the reaction Ti(N(CH3)2)2Cl* + AlH(CH3)2Cl* → TiH(N(CH3)2)2Cl* + Al(CH3)2Cl* on Al-terminated γ-TiAl(110) was studied in harmonic transition-state theory on RPBE//rev-vdW-DF2 (remark: the barrier may be far too high, as the path may not begin at the reactant's lowest pose), where its log10 of the reverse rate constant in s⁻¹ at 300 °C, per site at unit coverages equals 0.3.
*CH<sub>3</sub>C(C)C(CH<sub>3</sub>)O → *CH<sub>3</sub>C(C)C(CH<sub>2</sub>)O + *H over Ru(0001) was studied in harmonic transition-state theory on r2SCAN+rVV10//rev-vdW-DF2 (remark: the same calculation in rev-vdW-DF2 missed its lab check on barriers), where its 200 °C forward rate constant, log10(k/s⁻¹) equals 8.4, its 300 °C forward rate constant, log10(k/s⁻¹) equals 9.1, its 400 °C forward rate constant, log10(k/s⁻¹) equals 9.6 and its log10 of the reverse rate constant in s⁻¹ at 300 °C, per site at unit coverages equals 5.8.
a 4-layer stack of H-MoTe2 in AbA BcB AbA BcB stacking (stacking written from the bottom layer up, anion sites capitalized) was studied in DFT (LDA) (remark: not checked against measurements), where its interlayer spacing between layers 1 and 2 from the bottom (nearest atomic planes) equals 3.332 Å, its interlayer spacing between layers 2 and 3 from the bottom (nearest atomic planes) equals 3.343 Å and its interlayer spacing between layers 3 and 4 from the bottom (nearest atomic planes) equals 3.336 Å.
gaseous Cr(CO)3 (name: tricarbonylchromium) was studied in ωB97X-D3(BJ) (remark: a ground state's spin is unsure), where its zero-point vibrational energy (ZPVE) equals 0.604 eV, its lowest harmonic vibrational frequency equals 44 cm⁻¹ and its highest harmonic frequency equals 2164 cm⁻¹.
Within DFT (r2SCAN), the Ru-rich 1/2[1 -1 1](2 1 0) APB in CsCl-type RuAl is found to have a largest interstitial void radius (void center to nearest nucleus) of 1.74 Å.
gaseous IrF(CO)2⁺ (doublet, cation of: dicarbonylfluoroiridium) was studied in ωB97X-D3(BJ), where its iridium–fluorine distance equals 1.865 Å, its shortest centre–ligand Ir–C bond distance equals 1.862 Å, its maximum Ir–C distance (central atom to ligand) equals 1.935 Å, its bond angle ∠(C–Ir–C) equals 86 deg, its smallest C–Ir–F bond angle equals 113 deg and its largest ∠C–Ir–F equals 161 deg.
The nearest metal to an H on metal at an O vacancy holding one H (charge +1) in low-density amorphous structure of InGaZnO<sub>4</sub> at 5.24 grams per cubic centimetre was studied in r2SCAN ΔSCF (remark: not checked against measurements; a learned potential made the glass; some sites aren't minima in HSE06; some sites include a lasting rearrangement of the glass), where its 1σ of the Ga 2p CLS (N = 13 sites with Ga as that atom) equals 0.24 eV and its 1σ of the Zn 2p CLS (N = 7 sites with Zn as that atom) equals 0.28 eV.
Cu<sub>2</sub>MgY<sub>2</sub> in P4/mbm, No. 127 (r2SCAN lattice parameters and atomic positions) was studied in r2SCAN + Boltzmann transport with a constant relaxation time (remark: this method missed its lab check on Hall coefficients for a constant mean free path; the mean Hall coefficient's sign depends on the scattering that is assumed), where its ordinary R<sub>H</sub> (B ∥ a, B → 0, 295 K) equals 0.461 ×10⁻¹⁰ m³/C, its weak-field ordinary Hall constant at 295 K for a c-axis field (positive if hole-like) equals 0.883 ×10⁻¹⁰ m³/C and its ordinary R<sub>H</sub> at 295 K (low-field limit, directional average, negative if electron-like) equals 0.602 ×10⁻¹⁰ m³/C.
Within PBE0-D3(BJ)//ωB97X-D3(BJ), the gas-phase dissociative ionization e⁻ + CoF(CO) → CoF + CO⁺ + 2 e⁻ (remark: not checked against measurements; a ground state's spin is unsure) is found to have a 0 K thermochemical limit for the reaction of 16.02 eV.
gaseous Ir(CNMe)⁺ (triplet, cation of: (methyl isocyanide)iridium) was studied in B2GP-PLYP-D3(BJ)//ωB97X-D3(BJ) (remark: the singlet is spin-contaminated, so the true gap is probably about twice this), where its E<sub>el</sub>(S = 0) − E<sub>el</sub>(S = 1) equals 0.25 eV.
Within harmonic transition-state theory on optB88-vdW//rev-vdW-DF2, *CCCH<sub>2</sub>CH(O)O → *CCCH<sub>2</sub>CHO + *O over W(110) (remark: the same calculation in rev-vdW-DF2 missed its lab check on barriers) is found to have a 200 °C forward rate constant, log10(k/s⁻¹) of 8.7, a 300 °C forward rate constant, log10(k/s⁻¹) of 9.5, a 400 °C forward rate constant, log10(k/s⁻¹) of 10.2 and a log10 of the reverse rate constant in s⁻¹ at 300 °C, per site at unit coverages of 1.6.
Within DFT (r2SCAN), an O atom (bonded to 2 In and 2 Zn; 3.14 Å from the defect) at interstitial H (charge +1; as a hydroxyl; nearest metals Ga at 2.4 Å, In at 2.4 Å, In at 2.7 Å, Zn at 2.8 Å and Zn at 3.0 Å) in amorphous In-Ga-Zn-O (In:Ga:Zn = 2:1:2) (remark: not checked against measurements; a learned potential made the glass; without the cell's charged background, about 0.2 eV higher per unit of positive charge; with the core hole its sign may differ) is found to have an O 1s binding energy shift without final-state effects, relative to the O average in the defect-free film of -0.10 eV and an O 1s binding energy shift without final-state effects, relative to the same atom in the absence of the defect of 0.17 eV.
Within scalar-relativistic CCSD(T), an isolated neutral Ba–Au atom pair (energies in the center-of-mass system, classical scattering by the repulsive branch of the lowest state identified) (remark: not checked against measurements) is found to have a momentum transfer cross-section σ<sub>mt</sub> at a collision energy of 100 eV of 5.87 Å², a momentum transfer cross-section σ<sub>mt</sub> at a collision energy of 300 eV of 3.91 Å², a momentum transfer cross-section σ<sub>mt</sub> at a collision energy of 1000 eV of 2.31 Å² and a momentum transfer cross-section σ<sub>mt</sub> at a collision energy of 3000 eV of 1.30 Å².
Within r2SCAN+rVV10, HBr on the 2×1 reconstructed Ge(100) surface terminated by one Cl per dimer atom (not dissociated, surface concentration 0.78E14 cm-2) (remark: not checked against measurements) is found to have an adsorption energy (negative if bound) of -0.17 eV.
the gas-phase ion-pair dissociation e⁻ + HfCl<sub>2</sub>Br<sub>2</sub> → HfCl<sub>2</sub>Br⁺ + Br⁻ + e⁻ was studied in PBE0-D3(BJ)//ωB97X-D3(BJ) (remark: not checked against measurements), where its 0 K thermochemical limit for the reaction equals 8.92 eV.
ZnPd<sub>2</sub> in Pnma, No. 62 was studied in RPBE//rev-vdW-DF2 (remark: not checked against measurements; counts from a falsely ferromagnetic state of an element), where its harmonic formation enthalpy at 298 K equals -0.449 eV atom⁻¹.
The P–O complex (P<sub>Si</sub>–O<sub>i</sub>) in alpha-quartz silica (charge 0, spin 1/2, about C2 symmetry, nucleus: O with 1 P at 1.57 Å, part of the defect and with the most spin) was studied in hybrid DFT (HSE06), where its PAW-sphere p spin population of the atom equals 0.668 electrons.
Within r2SCAN on r2SCAN+rVV10 geometries, a free-standing HfO<sub>2</sub> slab (parent phase: tetragonal P42/nmc, orientation: (112), cation layers: 8) (indexed in a 3.6 × 3.6 × 5.2 Å basis, double-sided NH<sub>3</sub> adsorption, 3 per side per 36 Å² cell) (remark: not checked against measurements; the film left that phase as it relaxed, and what it became depends on the search) is found to have a surface excess energy per unit area relative to the parent crystal and gaseous NH<sub>3</sub> at 0 K, averaged over both sides of 0.019 J m-2, an energy above the monoclinic bulk (space group P21/c), with NH<sub>3</sub> referenced to the free molecule at 0 K of 152.9 meV per cation and an adsorption energy per NH<sub>3</sub> relative to the bare film (negative if favorable) of -1.373 eV.
an isolated neutral He–W atom pair (lowest-energy spin-unrestricted solution found) was studied in scalar-relativistic LDA (remark: unlike r2SCAN's), where its number of spin-up minus spin-down electrons with the atoms 1.6 Å apart equals 4.
Within unimolecular rate theory on PBE0-D3(BJ), gaseous cyclo[CH2CH2CH2CH2CHCH] (10 Pa in 100 Pa N<sub>2</sub>) (remark: the same calculation in ωB97M-V missed its lab check on main-group rates; faster routes may be missing) is found to have a lg(k/s⁻¹) at 100 °C, total for one-step unimolecular decomposition of -21.6, a lg(k/s⁻¹) at 200 °C, total for one-step unimolecular decomposition of -14.3, a lg(k/s⁻¹) at 300 °C, total for one-step unimolecular decomposition of -9.5, a lg(k/s⁻¹) at 400 °C, total for one-step unimolecular decomposition of -6.1 and an onset temperature of one-step unimolecular decomposition, criterion k<sub>tot</sub> = 0.01 s⁻¹ of 580 °C.
solid Ru(C9H12)(C10H8) (C9H12 has SMILES C1=CC2CC=CC(C1)C2, C10H8 has SMILES c1ccc2ccccc2c1) (molecular crystal, space group P-1, 2 formula units per primitive cell) was studied in r2SCAN-D4//rev-vdW-DF2 (remark: the same calculation in rev-vdW-DF2 missed its lab check on differences between like compounds; melting and decomposition are ignored; this method overstates metal-organics' vapor pressures, on average over tenfold), where its log10(p<sub>vap</sub>/Pa) at 25 °C equals -2.4, its log10(p<sub>vap</sub>/Pa) at 100 °C equals 1.3, its log10(p<sub>vap</sub>/Pa) at 150 °C equals 3.1, its log10(p<sub>vap</sub>/Pa) at 200 °C equals 4.4 and its subl. temp. (VP = 1 mmHg) equals 395 K.
Al-doped monoclinic ZrO<sub>2</sub> (P21/c) with Al on 6.25% of cation sites and charge-compensating vacancies on 1.56% of O sites (epitaxially strained to the (111) plane of the polar phase at +3% biaxial strain, in its own lowest-energy orientation, single Zr<sub>30</sub>Al<sub>2</sub>O<sub>63</sub> SQS) was studied in r2SCAN+rVV10, where its mean Al charge state from Bader partitioning, positive for electron loss equals 2.59 e, its mean Zr charge state from Bader partitioning, positive for electron loss equals 2.68 e and its mean O charge state from Bader partitioning, positive for electron loss equals -1.36 e.
AlHMe2 adsorbed on TiN(111), with a full layer of NH in the places of the next N (not dissociated, surface concentration 1.08E14 cm-2) was studied in vdW-DF2 (remark: not checked against measurements; an idealized termination; counts from the monomer, though the vapour can be largely dimers; at best metastable, as a reacted form is lower in r2SCAN+rVV10), where its adsorption energy (negative if bound) equals -0.66 eV.
A C atom (bonded to 3 H and Al; one of 2 alike) of intact adsorbed AlMe2Cl on pristine NiAl (110) facet (θ = 1.08 nm⁻²) was studied in RPBE ΔSCF on r2SCAN+rVV10 geometries (remark: its lab check passed, but had no case like this), where its carbon 1s electron binding energy below the Fermi level after calibration against a single experimental peak equals 282.93 eV.